(101)-oriented alpha-cristobalite SiO2 with 4.9 Q3 Si-OH surface sites per nm², band of the wag of SiH2 bonded to N and O (mixed with the C-C stretch of CH3 bonded to C; one mode per cell) at the reacting site after the step O-SiMe3* + SiH2(NEt2)2 → O-SiH2(NEt2)* + SiMe3(NEt2) (earlier: SiMe3(NMe2) binds at O-H and loses NMe2 as HNMe2), cell covering 1.6 square nanometres
functional: PBEsol
remark: such values missed their lab check in r2SCAN+rVV10; the product may have lower forms
band position (harmonic approximation): 898 cm-1

amorphous HfO2 with 6.7 OH per nm², band of the O-H stretch of OH bonded to Hf (one mode per cell) at the reacting site before the step O-H* + SiMe3(NMe2) → O-SiMe3* + HNMe2, 1.2 nm² cell
functional: rev-vdW-DF2
remark: such values missed their lab check in r2SCAN+rVV10; one small patch, and a learned potential made the glass
band position (harmonic approximation): 3721 cm-1

clean Ru(0001), band of the antisymmetric C-H stretch of CH3 bonded to Al (2 modes per cell) at the reacting site before the step AlMe2* → AlMe* + Me* (earlier: AlMe3 monomer dissociates at its bond to Me), cell covering 1.0 square nanometres
functional: rev-vdW-DF2
remark: such values missed their lab check in r2SCAN+rVV10; one Me had left the Al atom beforehand, which the equation doesn't show; other bonds also changed, which the equation doesn't show
harmonic freq. (intensity-weighted avg.): 3010 cm-1

a-InGaZnO4 surface at a coverage of 6.9 OH/nm², band of the O-H stretch of weakly hydrogen-bonded OH bonded to Ga (one mode per cell) at the reacting site before the step O-H* + TiCl4 → O-TiCl3* + HCl, cell covering 1.2 square nanometres
functional: rev-vdW-DF2
remark: such values missed their lab check in r2SCAN+rVV10; one small patch, and a learned potential made the glass
band position (harmonic approximation): 3661 cm-1

clean Si(001)-2×1, band of the rock of GeH2 bonded to two Ge (mixed with the wag of H bonded to Ge and Si; one mode per cell) at the reacting site after the step Ge2H6(g) → Ge2H5* + H* (at the two atoms of one dimer (bare Ge and bare Ge)), 2.4 nm² cell
functional: PBEsol
remark: the product may have lower forms
band position (harmonic approximation): 320 cm-1

β-Si3N4(0001) functionalized with NH2 at 6.0/nm² and NH at 6.0/nm², band of the wag of NH2 bonded to Hf and Si (the 3rd highest in wavenumber of 4 such; one mode per cell) at the reacting site after the step N-H* + HfI4 → N-HfI3* + HI, cell covering 1.5 square nanometres
functional: rev-vdW-DF2
remark: such values missed their lab check in r2SCAN+rVV10; the product may have lower forms
band position (harmonic approximation): 898 cm-1